Compound	Symmetry	Case	measured	Functional	Remark	Result
(10-10)-oriented SnPb2SeTe2 surface	No. 164	15.7-Å-thick slab	-	r2SCAN+rVV10	-	electron affinity 3.85 eV
CaF2	Fm-3m	neutral F interstitial, 24-atom cell	-	optB88-vdW	-	net spin moment of the cell 1 μB; largest spin moment on one atom 0.460 μB
GeSb2SeTe3	No. 160	As substituting for Se, biaxially strained by -1.5% in the ordered crystal's own (0001) plane, 1 out of 4	-	MACE-MPA-0 (machine-learned potential)	doubtful: it includes the strain energy of another functional's geometry	substitution energy 0.62 eV
VInSe4	No. 10	-	-	DFT (PBEsol)	-	density of states within about 0.2 eV of the Fermi level 0.552 states/eV per atom; spin polarisation near the Fermi level 22.04 %; largest spin moment on one atom 0.415 μB
(110)-oriented cubic GaSb surface	-	11.0-Å-thick slab	electron affinity = 4.06 eV (single crystal, (110) face, photoelectric threshold minus gap)	DFT (PBE)	-	electron affinity 4.06 eV
α-SnO	-	atomically thin sheet, 4-layer slab	-	r2SCAN+D3(BJ)	-	cleavage energy 0.50 J/m²
MnVO4	P21/c	-	-	DFT (PBE)	-	energy of formation -2.04 eV per atom
ordered InTe0.125Se0.125S0.75	No. 8	neutral Se-on-S antisite (site 4 of 4), 32-atom simulation cell, with respect to the elemental phases	-	r2SCAN meta-GGA	-	defect formation energy 0.17 eV
CdCl2	R-3m	sheet, 3 layers	-	PBEsol+D3(BJ)	-	ionization potential 7.69 eV
BiSb3Se2Te4	No. 8	atomically thin sheet, 1 layer thick	-	RPBE+D3	doubtful	hole mass (harmonic mean over directions) 0.239 m_e
AgLi	-	thin film exposing the (110) face, around 11 angstroms thick, outermost lithium swapped out for yttrium	-	DFT (PBE)	-	work function 2.98 eV
SnO2	P42/nmc	(100) surface, 7.2 Å film	-	RPBE	doubtful: it includes the strain energy of another functional's geometry	surface energy 0.61 J/m²
(11-20)-oriented Zn2CdSeTe2 surface	No. 156	6.4-Å-thick slab	-	PET-MAD-S 1.6 (machine-learned potential)	-	surface energy 0.30 J/m²
SnCuF6	No. 2	Pb substituting for Sn, 1 of 4 replaced	-	HSE06 hybrid DFT	doubtful	computed widest gap near the Fermi level 3.023 eV
IrRu3Se8	R-3	-	-	SCAN	doubtful	density of states within about 0.4 eV of the Fermi level 0.252 states/eV per atom
Bi3Tl2KS6	No. 12	-	-	r2SCAN meta-GGA	-	mean distance from Tl to its 6 nearest neighbours 3.207 Å; mean distance from K to its 6 nearest neighbours 3.194 Å